DFT results

r2SCAN predicts that PRu2SiYb (space group #107) (remark: the magnetic order is undecided) has a magnetic moment per atom of 0.06 μB per atom.
HSE06 predicts that As2InO8Y (space group #119) has an enthalpy of formation of -1.95 eV/atom.
PBEsol predicts that CaOs2Si2 (space group #139) has an intrinsic resistivity at 300 K of 20.6 micro-ohm cm.
r2SCAN, averaged at 300 K predicts that NaSbSe2 (space group #15) has a mean hole effective mass mh* of 0.37 m_0.
r2SCAN predicts that CsBa2Nb4N8 (space group I4/mmm) has an enthalpy of formation of -1.07 eV/atom.
r2SCAN predicts that BaH2O10V2Zn3 (space group #166) has a calculated energy gap of 3.27 eV.
r2SCAN gives K2(IO3)(NO3) (space group R3) a mass per unit volume of 2.93 g/cm3, an energy relative to competing phases of 58 meV/atom and an E_coh of 3.45 eV/atom.
r2SCAN+rVV10 predicts that PrPt4B (space group P6/mmm) has an enthalpy of formation of -0.83 eV/atom.
r2SCAN predicts that Li4Sc2Si2O9 (space group P1) has an enthalpy of formation of -2.94 eV/atom.
r2SCAN, Reuss's bound at 300 K predicts that monazite-type O4PTb has a r2SCAN Reuss-averaged bulk modulus at room temperature of 131.4 GPa.
r2SCAN predicts that CsLaO8Se2 (space group #14) (remark: without LO-TO splitting) has a highest phonon wavenumber at q = 0 (without LO–TO splitting) of 924 cm^-1.
HSE06 gives KO6Se2Y (space group #62) a calculated direct band gap of 5.71 eV.
a learned potential, harmonic, on a structure that the potential relaxed and DFT didn't gives GeHfIr (space group #62) (element: Ge) a minimum optical mode frequency at Γ from a machine-learning force field (MLFF, imaginary modes negative) of 73 cm^-1, an ω_max(Γ) (MLIP, no LO-TO splitting) of 272 cm^-1, a lowest phonon frequency at cell-doubling wavevectors from a machine-learning potential (negative if imaginary) of 54 cm^-1, a largest imaginary phonon frequency from a machine-learning potential (given as negative, 0 if none) of 0 cm^-1, an upper limit of the phonon spectrum predicted by an ML potential of 273 cm^-1 and a mean phonon frequency ⟨ω⟩ (MLIP) of 152 cm^-1.
r2SCAN+rVV10 predicts that CaRe2Si2 (space group #139) has an enthalpy of formation of -0.32 eV/atom.
r2SCAN+rVV10 predicts that AlAuLi2P2 (space group #72) has a magnetic moment per atom of 0.00 μB per atom.
r2SCAN gives GeHSr (space group #63) an intrinsic resistivity at 300 K of 45.3 micro-ohm cm.